Calculated properties

When ScN [Fm-3m] (stretched along [111], otherwise unconstrained) is calculated with DFT-r2SCAN (remark: past the first instability in r2SCAN), the lateral strain in the [1-10] direction at 10% elongation is -1.1 %, the lateral strain in the [1-10] direction at 12.5% elongation is -1.2 %, the lateral strain in the [1-10] direction at 15% elongation is -1.3 %, the lateral strain in the [1-10] direction at 17.5% elongation is -1.3 %, the lateral strain in the [1-10] direction at 20% elongation is -1.3 % and the lateral strain in the [1-10] direction at 22.5% elongation is -1.2 %.

We ran DFT-PBEsol on Co [P63/mmc] (under a constant hydrostatic pressure of 4 GPa, in tension along [0001], other stresses relaxed, stress and strain counted from the hydrostatic state) and found that its transverse strain perpendicular to the loading direction and to [2-1-10] at 1% tensile strain is -0.2 %, its transverse strain perpendicular to the loading direction and to [2-1-10] at 2.5% tensile strain is -0.5 %, its transverse strain perpendicular to the loading direction and to [2-1-10] at 5% tensile strain is -1.0 %, its transverse strain perpendicular to the loading direction and to [2-1-10] at 7.5% tensile strain is -1.4 % and its transverse strain perpendicular to the loading direction and to [2-1-10] at 10% tensile strain is -1.7 %.

We ran DFT-r2SCAN on an ordered alloy with W on 1 of 8 Ti sites in TiN [Fm-3m] (neutral Ti7WN8 cell of symmetry Fm-3m, in tension along [100], other stresses relaxed) and found that its transverse strain perpendicular to the loading direction and to [010] at 13.6% tensile strain is -2.0 %, its transverse strain perpendicular to the loading direction and to [010] at 15% tensile strain is -2.2 % and its transverse strain perpendicular to the loading direction and to [010] at 17.5% tensile strain is -2.5 %.

We ran DFT-PBEsol on Ni [Fm-3m] (in tension along [111], other stresses relaxed) (remark: past the first instability in PBEsol) and found that its transverse strain perpendicular to the loading direction and to [1-10] at 30% tensile strain is -3.3 %.

We ran DFT-r2SCAN on an ordered alloy with Sb on 1 of 16 W sites in W [Im-3m] (neutral W15Sb cell of symmetry Pm-3m, in tension along [100], other stresses relaxed) and found that its transverse strain perpendicular to the loading direction and to [010] at 1% tensile strain is -0.3 %, its transverse strain perpendicular to the loading direction and to [010] at 2.5% tensile strain is -0.8 %, its transverse strain perpendicular to the loading direction and to [010] at 5% tensile strain is -1.5 %, its transverse strain perpendicular to the loading direction and to [010] at 7.5% tensile strain is -2.3 %, its transverse strain perpendicular to the loading direction and to [010] at 10% tensile strain is -3.1 % and its transverse strain perpendicular to the loading direction and to [010] at 12.5% tensile strain is -3.9 %.

We ran DFT-r2SCAN on ordered B-for-Ga substitution (1 per 8 Ga sites) in GaAs [F-43m] (F-43m Ga7BAs8 cell, zero net charge, [111] tensile loading, transverse and shear stresses relaxed) (remark: the structure may change to another form before the highest stress) and found that its transverse strain perpendicular to the loading direction and to [1-10] at 10% tensile strain is -1.2 %, its transverse strain perpendicular to the loading direction and to [1-10] at 12.5% tensile strain is -1.4 %, its transverse strain perpendicular to the loading direction and to [1-10] at 13.8% tensile strain is -1.4 %, its transverse strain perpendicular to the loading direction and to [1-10] at 15% tensile strain is -1.5 %, its transverse strain perpendicular to the loading direction and to [1-10] at 17.5% tensile strain is -1.5 % and its transverse strain perpendicular to the loading direction and to [1-10] at 20% tensile strain is -1.5 %.

When CoAl [Pm-3m] (in compression along [100], other stresses relaxed) is calculated with DFT-r2SCAN (remark: run without spin, though a magnetic state lies lower at the highest stress), the transverse strain ε_[010] under an applied compressive strain of 0.8% is 0.2 %, the transverse strain ε_[010] under an applied compressive strain of 2% is 0.5 %, the transverse strain ε_[010] under an applied compressive strain of 4% is 1.1 % and the transverse strain ε_[010] under an applied compressive strain of 6% is 1.6 %.